DFT (r2SCAN) run on rhombohedral B2NSb (space group R3m) (remark: without LO-TO splitting) finished: highest optical phonon frequency at Γ = 1124 cm⁻¹
DFT (r2SCAN) run on orthorhombic GeSi9 (space group Imm2) (remark: without LO-TO splitting) finished: highest optical phonon frequency at Γ = 512 cm⁻¹
DFT (r2SCAN) run on tetragonal VPdNi2Ge2 (space group P4mm) (remark: without LO-TO splitting) finished: highest optical phonon frequency at Γ = 291 cm⁻¹
SevenNet-0 (machine-learned potential) run on BaSnN2 (space group P4/nmm) (remark: without LO-TO splitting) finished: highest optical phonon frequency at Γ = 541 cm⁻¹